Within DFT (r2SCAN), neutral V(Ge) (next to 6 Pt and 2 Si) in Pt7PdGe2Si6 in Pm (32-site supercell) is found to have a mean outward NN displacement Δr around the defect of -0.038 angstrom and a largest displacement of a host atom of 0.138 angstrom.

Within hybrid DFT (HSE06), a 2D sheet of SnSiTe3 in P-31m (2L) is found to have a D(E) averaged from about 0.2 eV below to about 0.2 eV above E_F of 0.304 states/eV per atom.